r²SCAN run on amorphous InGaZnO4 of low density (4.75 g/cm³), 10 O atoms (those within 4 Å of the defect) at an O vacancy (charge 0; the missing O was bonded to 1 In, 2 Ga and 1 Zn; nearest metals Ga at 1.6 Å, In at 2.1 Å, Ga at 2.2 Å, Zn at 2.5 Å and Ga at 2.9 Å) (remark: not checked against measurements; a learned potential made the glass) finished: mean initial-state ΔEB(O 1s) relative to the same atoms with no defect = -0.09 eV
ωB97M-V//r²SCAN+rVV10 run on amorphous SiO2 with 4.1 OH per nm², reaction AlMe2(OiPr) → AlC4H10O* + CH3* (AlMe2(OiPr) = isopropoxodimethylaluminium), 1.45 nm² cell (remark: not checked against measurements; one patch of a glass that a learned potential made; the slab has a lower form) finished: adsorbed-product state energy with respect to the isolated reactants = -2.13 eV